Calculated properties

crystal; case; theory; distance between the manganese solute and its closest silicon neighbor [angstrom]; distance between the manganese solute and its closest molybdenum neighbor [angstrom]; Bader charge of solute Mn [e]; Hirshfeld magnetic moment of the Mn solute [μB]; V_Voronoi of the Mn solute [Å3]
Mn substituting for Mo at the (211) twin boundary in C11b MoSi2; most stable site, one solute atom per 0.85 nm²; r2SCAN meta-GGA; 2.44; 3.10; 0.21; 1.48; 13.2